underdense amorphous InGaZnO4 of density 4.75 g/cm³, In atom (bonded to 4 O; to 5 O without the defect; 2.49 Å from the defect) at an O vacancy (charge +2; the missing O was bonded to 2 In and 1 Ga; nearest metals In at 1.9 Å, In at 2.5 Å, Ga at 2.7 Å, Ga at 3.4 Å and In at 3.8 Å) by HSE06 on r2SCAN geometries (remark: such values missed their lab check, which had only other elements; a learned potential made the glass) → ¹¹⁵In NQCC (C_Q) -218 MHz